DFT results

Within r2SCAN+rVV10, the reaction [C2H3O2]* + HfCp2Cl2 → Cl* + [C2H3O2]Hf(C5H5)2Cl (HfCp2Cl2 = dichlorobis(cyclopentadienyl)hafnium) at a full inhibitor layer of acetic acid (bound by AcOH + NH2* → C2H3O2* + NH3; 4.3 per nm²), less one molecule per cell, on amorphous Si3N4 with 4.3 NH2 and 4.3 NH per nm² (1.16 nm² cell) (remark: one patch of a glass that a learned potential made; the slab has a lower form) is found to have a q_Bader of the reacting Si atom at the transition state of 3.07 e, a q_Bader of the reacting O atom at the transition state of -1.30 e, a q_Bader of the reacting Hf atom at the transition state of 2.26 e and a q_Bader of the reacting Cl atom at the transition state of -0.70 e.
Within r2SCAN+rVV10, the etch step (*O)3SiF + HF(g) → (*O)2SiF2 + *OH (HF breaking the Si-O back bond, with a neighbouring group of the surface as the proton's relay) on α-cristobalite SiO2(101) with 4.9 Q3 silanols per nm² (1.63 nm² supercell) is found to have a q_Bader(Si, reacting atom) at the TS of 3.38 e and a q_Bader(F, reacting atom) at the TS of -0.88 e.